{"compound": "Ni occupying an Al site at the coincidence-site-lattice Σ9 (221)[1-10] symmetric tilt boundary in CsCl-type NiAl", "system": "substituting on the most compressed Al site, one antisite atom per 0.74 nm²", "method": "r²SCAN", "remark": "not checked against measurements", "solute binding energy relative to a substitutional site in bulk NiAl, negative if bound [eV]": 0.08}